First-principles data

r2SCAN+D3(BJ)-ATM gives an isolated sheet of trigonal HfP2O6F2 [No. 164] (1 ML) an E_vac − E_CBM of 2.74 eV.
N12 predicts that the (11-20) surface of InAl3PAs3 [P3m1] (10.1 Å film) has an E_vac − E_CBM of 3.55 eV.
r2SCAN predicts that the monoclinic CdHg4ZnS6(010) surface [No. 8] (6.1 Å slab) has an E_vac − E_CBM of 4.41 eV.
HSEsol gives the tetragonal BaHAt(100) surface [No. 129] (7.1 Å slab) an E_vac − E_CBM of 1.53 eV.
r2SCAN-L gives the monoclinic SrIn2I4(100) surface [No. 12] (12.2 Å slab) an E_vac − E_CBM of 3.08 eV.
LDA predicts that the orthorhombic ordered Sn0.5Si2Ge1.5C(100) surface [No. 44] (7.0 Å slab) has an E_vac − E_CBM of 4.72 eV.
PBEsol predicts that the rhombohedral CsO3Cl(11-20) surface [No. 160] (6.3 Å slab) has an E_vac − E_CBM of 1.00 eV.
AM05 gives the (110) surface of MgZn2Te3 [C2221] (11.8 Å film) an E_vac − E_CBM of 3.39 eV.
MVS predicts that the trigonal AlSiCN(11-20) surface [No. 156] (7.7 Å slab) has an E_vac − E_CBM of 2.88 eV.
PBEsol predicts that the rhombohedral Ag3AuSe2(10-10) surface [No. 155] (8.4 Å slab) has an E_vac − E_CBM of 4.96 eV.
r2SCAN predicts that the (11-20) surface of SrBiO3 [R-3] (6.1 Å film) has an E_vac − E_CBM of 4.16 eV.
N12 gives an isolated sheet of monoclinic ordered In0.625Ga0.375Te0.25Se0.75 [No. 8] (thickness of 2 layers) (remark: doubtful) an E_vac − E_CBM of 4.10 eV.
LDA predicts that the monoclinic SrTcO3(100) surface [No. 12] (6.1 Å slab) has an E_vac − E_CBM of 2.54 eV.
r2SCAN predicts that arsenic substituting for sulfur (site 2 of 2) in a sheet of ZrS2I2 (site fraction 1/12) has an E_vac − E_CBM of 5.09 eV.
LDA predicts that the tetragonal Cs2PbCl2At2(100) surface [No. 139] (11.3 Å slab) has an E_vac − E_CBM of 3.27 eV.
BEEF-vdW gives the (100) surface of orthorhombic BeSiN2 [Pna21] (5.0 Å film) an E_vac − E_CBM of 3.03 eV.
r2SCAN+D3(BJ)-ATM gives the (11-20) surface of CaHfO3 [R-3] (11.0 Å film) an E_vac − E_CBM of 1.89 eV.
PBEsol+D3 gives the (11-20) surface of rhombohedral rubidium calcium chloride (RbCaCl3) [No. 161] (11.3 Å slab) an E_vac − E_CBM of 1.77 eV.
r2SCAN gives the cubic CoAsTe(001) surface [No. 198] (11.8 Å slab) an E_vac − E_CBM of 4.61 eV.
HSE06 gives the (11-20) surface of GaAl2N2P [P3m1] (5.0 Å film) an E_vac − E_CBM of 3.82 eV.
HISS+SOC predicts that the orthorhombic InGaNAs(110) surface [No. 26] (13.2 Å slab) has an E_vac − E_CBM of 4.37 eV.
HSE06 gives the (10-11) surface of rhombohedral rubidium hafnium chloride (Rb2HfCl6) [No. 148] (11.6 Å slab) an E_vac − E_CBM of 2.29 eV.
r2SCAN gives the orthorhombic HCdOF(100) surface [No. 31] (12.1 Å slab) an E_vac − E_CBM of 3.89 eV.
optB88-vdW predicts that a sheet of AsSe2 [C2/m] (1 layer) has an E_vac − E_CBM of 4.26 eV.
HSE06 gives the (110) surface of Cd2Mn3O8 [C2/m] (15.1 Å film) (remark: not the ground state) an E_vac − E_CBM of 4.26 eV.
BEEF-vdW gives the tetragonal KAuC2(110) surface [No. 123] (6.0 Å slab) an E_vac − E_CBM of 2.78 eV.
PBEsol+D3(BJ) predicts that the (10-11) surface of Rb2Sb2Al2O7 [P-3m1] (12.7 Å film) has an E_vac − E_CBM of 2.51 eV.
SG4 gives the trigonal ordered Mg0.5Hg0.25Zn0.25Te(11-20) surface [No. 156] (4.5 Å slab) an E_vac − E_CBM of 3.16 eV.
LDA gives the monoclinic La2YIn3Te6(010) surface [No. 12] (20.0 Å slab) an E_vac − E_CBM of 3.50 eV.
r2SCAN+SOC predicts that hydrogen substituting for fluorine in a sheet of ZrP2O6F2 (site fraction 1/6) (remark: doubtful) has an E_vac − E_CBM of 2.91 eV.
r2SCAN+D3(BJ)+SOC predicts that an isolated sheet of monoclinic ordered BiSbS1.5Te1.5 [No. 6] (thickness of 2 layers) has an E_vac − E_CBM of 5.01 eV.
HSE06 predicts that the monoclinic ScBi3S6(001) surface [No. 11] (11.0 Å slab) has an E_vac − E_CBM of 3.49 eV.